At the r²SCAN+rVV10 level, the reaction C9H22NO3Si* → C9H21NO3Si + H* at a full inhibitor layer of (3-aminopropyl)triethoxysilane (bound by APTES → SiC9H22NO3* + ½ H2; 1.3 per nm²) on bare Ru(0001) (1.57 nm² cell) shows a Bader charge of the reacting N atom at the transition state of -1.08 e and a Bader charge of the reacting H atom at the transition state of -0.05 e.
At the r²SCAN+rVV10 level, the reaction N-H* + MoO2Cl2 → N-MoO2Cl* + HCl on aminated monoclinic HfO2(001), with 3.8 bridging NH2 and 3.8 bridging OH per nm² (1.06 nm² cell) (remark: the slab has a lower form) shows a Bader charge of the reacting N atom at the transition state of -1.48 e, a Bader charge of the reacting H atom at the transition state of 0.36 e, a Bader charge of the reacting Mo atom at the transition state of 2.65 e and a Bader charge of the reacting Cl atom at the transition state of -0.45 e.